The complex formed by an As-on-Si substitution and a Ti-on-Si substitution in 4H-SiC (space group #186) (4H polytype, charge 0, spin 1/2, on the hexagonal site of Si and the quasi-cubic site of Si, about Cs symmetry, nucleus: Si with 4 C at 1.85 to 1.91 Å, 2.96 Å from the atom with the most spin, mean of 2 alike) was studied in r2SCAN on HSE06 geometries (remark: the isotropic part lacks core polarization), where its isotropic hyperfine interaction with the ²⁹Si nucleus equals -13.3 MHz and its ²⁹Si dipolar hyperfine coupling T (A∥ = a_iso + 2T) equals -0.67 MHz.